Calculated properties

Within r2SCAN+rVV10, Na2SnSe2 (No. 164) is found to have a density of 4.09 g/cm^3, an E_compound − E_competing phases of 115 meV per atom and an E_coh of 3.09 eV atom⁻¹.

Within r2SCAN, ThCo2Sn2 (No. 139) is found to have a density of 9.68 g/cm^3, an E_compound − E_competing phases of 114 meV per atom, an E_coh of 4.62 eV atom⁻¹ and a density of states at the Fermi energy of 0.56 per eV per atom.

Li7Ca2CuN4 (No. 44) was studied in derived from the RPA on formation and cohesion (on PBEsol's orbitals), where its RPA-calculated energy of formation per atom of nitrogen equals -1.78 eV.

Within r2SCAN, Mn3AgC (Pm-3m) is found to have an E_compound − E_competing phases of 22 meV per atom and a density of states at the Fermi energy of 0.31 per eV per atom.

Within r2SCAN, NiRhO3 (R-3) is found to have a max. atomic moment of 1.28 μ_B, a spontaneous magnetization of 0.24 T, a magnitude of the spin polarisation P at the Fermi energy of 100 % and an energy of the lowest non-ferromagnetic order relative to the ferromagnetic state of 71 meV per magnetic atom.

Within PBE, LiOsO4 (No. 82) is found to have a calculated band gap E_g of 0.00 eV.

Within r2SCAN+U, CsTlFe2O4 (No. 148) is found to have a density of 6.11 g/cm^3 and an E_compound − E_competing phases of 13 meV per atom.

Lu2Ni2Pb (Cmmm) was studied in r2SCAN, where its net spin moment equals 0.00 μB per atom.

Within r2SCAN+rVV10, cubic WC is found to have a formation enthalpy of 0.29 eV atom⁻¹. In experiments on WC (simple hexagonal metal sublattice, P-6m2), the formation enthalpy is -41 kJ/mol (298 K).

Li2TlBr2Cl (P-4m2) was studied in r2SCAN, where its net spin moment equals 0.00 μB per atom.

LaRu3Be2 (No. 191) was studied in r2SCAN, where its net spin moment equals 0.00 μB per atom.

Within r2SCAN+D4, MoBr3 (No. 59) is found to have a net spin moment of 0.00 μB per atom.

CaB4O7 (No. 31) was studied in r2SCAN, where its calculated direct band gap equals 7.45 eV.

Within HSE06, Ac2BiAs (No. 166) is found to have a calculated band gap E_g of 0.00 eV.

MnRhAs (No. 62) (transition: Curie) was studied in PBE force theorem, Monte Carlo, where its T_C from force-theorem J_ij equals 568 K. In the lab, MnRhAs (P-62m) shows a Curie temperature of 200 K (ferromagnetic only above 158 K, first-order transition to antiferromagnet below).

Within PBE, Mn2NCl (R-3m) is found to have a max. atomic moment of 3.45 μ_B, a spontaneous magnetization of 0.00 T and an energy of the lowest non-ferromagnetic order relative to the ferromagnetic state of -357.3 meV per magnetic atom.